With DFT (r2SCAN), we obtain for the (10-11) facet of MgRh<sub>2</sub>Bi<sub>4</sub> (R-3m, rhombohedral) (3.9 Å film) a mean NN distance of 2.761 angstrom, a vertical distance between the film's topmost and bottommost nuclei of 2.098 angstrom and a minimum interatomic distance of 2.719 angstrom.
Calculations on a neutral Cu interstitial in MgMn2Cl6 (C2/m) (36-atom cell) with DFT (r2SCAN) (remark: not the ground state) yield a net spin magnetization integrated over the cell of 39 μB and a largest atomic spin magnetic moment of 4.533 μB.
Calculations on yttrium on the scandium site (Y<sub>Sc</sub>) in CaScCuS<sub>3</sub> (Cmcm, orthorhombic) (1 in 6) with hybrid DFT (HSE06) yield a calculated maximum gap around the Fermi energy of 1.947 eV and a calculated energy gap between occupied and unoccupied states of 1.947 eV.
With DFT (r2SCAN), we obtain for Sc<sub>3</sub>Fe<sub>2</sub>RuSi<sub>3</sub> (Amm2, orthorhombic) (remark: doubtful: it relaxed to a cell whose proportions differ from the given one's by over 8%) a spectral reflectance at 589 nm of 46.13 %, a refractive index at a wavelength of 589 nm of 3.173, a k (589 nm) of 2.479, a refractive index at a wavelength of 193 nm of 1.788 and a k (193 nm) of 1.992.
With hybrid DFT (HSE06), we obtain for zinc on the germanium site (Zn<sub>Ge</sub>) (7-fold site) in Y<sub>2</sub>PtAl<sub>6</sub>Ge<sub>4</sub> (R-3m, rhombohedral) (1 in 16) (remark: doubtful: it includes the strain energy of another functional's geometry) an energy of substitution of 1.1 eV.
Calculations on a neutral vacant gallium site (Va<sub>Ga</sub>) (site 1 of 2) in InGa<sub>3</sub>As<sub>2</sub>Sb<sub>2</sub> (Pmm2, orthorhombic) (32-atom cell, from the pure elements) with DFT (r2SCAN) yield a ΔE<sub>f</sub> of 2.7 eV.
With DFT (r2SCAN), we obtain for a neutral scandium-on-gallium antisite (Sc<sub>Ga</sub>) (site 2 of 3) in Sc<sub>4</sub>PdGa<sub>3</sub> (Pmm2, orthorhombic) (32-atom cell, from the pure elements) a ΔE<sub>f</sub> of 1.9 eV.
Calculations on the (010) facet of VPd<sub>5</sub> (Cmmm, orthorhombic) (17.1 Å film) with hybrid DFT (HSE06) yield a magnetic moment of 0.3 Bohr magnetons per atom.
With DFT-LDA, we obtain for the (10-10) facet of NiAs-type NbS (8.5 Å film) a calculated band gap of 0.0 eV.
With vdW-DF3-opt2, we obtain for TlHfS2F (P21/m) a calculated maximum gap around the Fermi energy of 1.431 eV and a calculated energy gap between occupied and unoccupied states of 1.431 eV.
Calculations on BaRuP (P4/nmm, tetragonal) with DFT (PBEsol) yield a K<sub>0</sub> of 37 GPa.
Calculations on a neutral palladium-on-hafnium antisite (Pd<sub>Hf</sub>) in Hf<sub>2</sub>Pt<sub>9</sub>Pd (P4/mmm, tetragonal) (24-atom cell) with DFT (r2SCAN) (remark: doubtful) yield an average DOS within approximately ±0.4 eV of the Fermi level of 0.962 states/eV per atom.
Calculations on hafnium on the zirconium site (Hf<sub>Zr</sub>) (8-fold site) in Zr<sub>5</sub>Ge<sub>3</sub>N (P6<sub>3</sub>/mcm, hexagonal) (10% Hf) with HISS yield an average DOS within approximately ±0.4 eV of the Fermi level of 0.329 states/eV per atom.
Calculations on the (11-20) facet of Ti<sub>4</sub>GeC<sub>2</sub>Bi (P-6m2, hexagonal) (7.9 Å film) with DFT (PBEsol) yield an E<sub>vac</sub> − E<sub>F</sub> of 3.8 eV.
With DFT (r2SCAN), we obtain for tin on the mercury site (Sn<sub>Hg</sub>) in Ag<sub>3</sub>Hg (Pm-3m, cubic) (1 in 8) a lattice parameter a of 4.193 angstrom, an average bond length at the dopant site (12 nearest neighbors) of 2.968 angstrom and a volume change per atom of 0.559 %.
Calculations on the (001) facet of HgP<sub>2</sub> (P4<sub>3</sub>2<sub>1</sub>2, tetragonal) (14.7 Å film) with HISS yield an electron affinity χ of 3.1 eV.